DFT results

- La3Pd3Al in Cmcm: DFT-r2SCAN occupation n_3p per Al atom 2.1, DOS-weighted average of E − E_F over occupied Al 3p states -2.16 eV
- Sc6Pt5Sn in P2/m: DFT-r2SCAN occupation n_5p per Sn atom 3.3, DOS-weighted average of E − E_F over occupied Sn 5p states -3.28 eV
- Ca5GeSi2 in I4/mcm: DFT-r2SCAN occupation n_4s per Ge atom 1.7, DOS-weighted average of E − E_F over occupied Ge 4s states -7.46 eV, occupation n_4p per Ge atom 4.3, DOS-weighted average of E − E_F over occupied Ge 4p states -1.15 eV, occupation n_3p per Si atom 4.1, DOS-weighted average of E − E_F over occupied Si 3p states -1.53 eV
- LaAuZn3 in I4mm: DFT-r2SCAN occupation n_3d per Zn atom 10, DOS-weighted average of E − E_F over occupied Zn 3d states -7.37 eV
- NaYB12 in Fm-3m: DFT-r2SCAN occupation n_4d per Y atom 1.3, DOS-weighted average of E − E_F over occupied Y 4d states -4.48 eV, occupation n_2p per B atom 2.5, DOS-weighted average of E − E_F over occupied B 2p states -4.56 eV
- Ta6V3Fe3C2 in Imm2: DFT-r2SCAN occupation n_2p per C atom 3.3, DOS-weighted average of E − E_F over occupied C 2p states -4.63 eV
- C4H6N4O4 in P-1: r2SCAN+rVV10 occupation n_2p per N atom 3.2, centroid of the occupied N 2p PDOS (E_VBM = 0) -6.28 eV
- C11H8Br2N4 in Cc: r2SCAN+rVV10 occupation n_2p per C atom 2.6, centroid of the occupied C 2p PDOS (E_VBM = 0) -5.58 eV, occupation n_1s per H atom 0.6, centroid of the occupied H 1s PDOS (E_VBM = 0) -6.67 eV, occupation n_2p per N atom 3.7, centroid of the occupied N 2p PDOS (E_VBM = 0) -4.51 eV
- La2Ag5Zn5 in Pmmm: DFT-r2SCAN occupation n_3d per Zn atom 10, DOS-weighted average of E − E_F over occupied Zn 3d states -7.42 eV
- C14H14CdCl2N2O in P-1: r2SCAN+rVV10 occupation n_2p per C atom 2.8, centroid of the occupied C 2p PDOS (E_VBM = 0) -5.04 eV, occupation n_2p per O atom 4.1, centroid of the occupied O 2p PDOS (E_VBM = 0) -4.90 eV, occupation n_3p per Cl atom 5.7, centroid of the occupied Cl 3p PDOS (E_VBM = 0) -1.54 eV
- Na3Tl3SnI8 in R-3m: r2SCAN+rVV10 occupation n_5p per I atom 5.4, centroid of the occupied I 5p PDOS (E_VBM = 0) -1.66 eV
- Sc3IrPd2Al3 in P-62m: DFT-r2SCAN occupation n_3d per Sc atom 1.7, DOS-weighted average of E − E_F over occupied Sc 3d states -2.07 eV, occupation n_5d per Ir atom 8.1, DOS-weighted average of E − E_F over occupied Ir 5d states -3.14 eV, occupation n_4d per Pd atom 9.3, DOS-weighted average of E − E_F over occupied Pd 4d states -3.80 eV
- C13H14AgBF4N2S2 in P-1: r2SCAN+rVV10 occupation n_2p per F atom 5.6, centroid of the occupied F 2p PDOS (E_VBM = 0) -4.41 eV
- ZrTaMoIr in F-43m: DFT-r2SCAN occupation n_5d per Ir atom 7.8, DOS-weighted average of E − E_F over occupied Ir 5d states -4.00 eV
- C4H16As2N2O8 in P21/c: r2SCAN+rVV10 occupation n_4p per As atom 1.2, centroid of the occupied As 4p PDOS (E_VBM = 0) -4.29 eV, occupation n_2p per O atom 5.0, centroid of the occupied O 2p PDOS (E_VBM = 0) -2.12 eV, occupation n_2p per N atom 3.7, centroid of the occupied N 2p PDOS (E_VBM = 0) -6.18 eV
- YbPt2Si2 in I4/mmm: DFT-r2SCAN occupation n_3p per Si atom 2.9, DOS-weighted average of E − E_F over occupied Si 3p states -4.45 eV
- Eu2GeS4 in P21/m: DFT-r2SCAN occupation n_5d per Eu atom 1.3, occupation n_4f per Eu atom 7.0, centroid of the occupied Eu 4f PDOS (E_VBM = 0) -0.21 eV, occupation n_4s per Ge atom 1.1, centroid of the occupied Ge 4s PDOS (E_VBM = 0) -11.96 eV, occupation n_4p per Ge atom 2.2
- Fr4RhO4 in C2/m: r2SCAN+rVV10 occupation n_4d per Rh atom 7.0, centroid of the occupied Rh 4d PDOS (E_VBM = 0) -3.23 eV, occupation n_2p per O atom 5.1, centroid of the occupied O 2p PDOS (E_VBM = 0) -2.03 eV
- BaTe2O6 in Cmcm: DFT-r2SCAN occupation n_5p per Ba atom 6.0, centroid of the occupied Ba 5p PDOS (E_VBM = 0) -10.99 eV, occupation n_5s per Te atom 1.0, centroid of the occupied Te 5s PDOS (E_VBM = 0) -8.99 eV, occupation n_5p per Te atom 1.6, centroid of the occupied Te 5p PDOS (E_VBM = 0) -5.20 eV
- Rb2Tl2RhO6 in C2/m: DFT-r2SCAN occupation n_4d per Rh atom 6.9, DOS-weighted average of E − E_F over occupied Rh 4d states -3.23 eV, occupation n_2p per O atom 4.9, DOS-weighted average of E − E_F over occupied O 2p states -2.88 eV
- Cs3RbCd2H8 in P-3m1: DFT-r2SCAN occupation n_1s per H atom 1.6, centroid of the occupied H 1s PDOS (E_VBM = 0) -1.08 eV
- Ti6MnCo5 in Immm: DFT-r2SCAN occupation n_3d per Ti atom 2.9, DOS-weighted average of E − E_F over occupied Ti 3d states -2.28 eV, occupation n_3d per Mn atom 6.1, DOS-weighted average of E − E_F over occupied Mn 3d states -1.54 eV, occupation n_3d per Co atom 7.8, DOS-weighted average of E − E_F over occupied Co 3d states -2.57 eV
- Ba3Ir2Ga in P21/c: DFT-r2SCAN occupation n_5p per Ba atom 6.0, DOS-weighted average of E − E_F over occupied Ba 5p states -13.91 eV, occupation n_5d per Ir atom 8.4, DOS-weighted average of E − E_F over occupied Ir 5d states -2.21 eV, occupation n_4s per Ga atom 1.5, DOS-weighted average of E − E_F over occupied Ga 4s states -6.29 eV
- La4RhGa3 in Pmm2: DFT-r2SCAN occupation n_5d per La atom 2.1, DOS-weighted average of E − E_F over occupied La 5d states -1.60 eV, occupation n_4f per La atom 0.1, DOS-weighted average of E − E_F over occupied La 4f states -1.25 eV, occupation n_4d per Rh atom 8.4, DOS-weighted average of E − E_F over occupied Rh 4d states -2.43 eV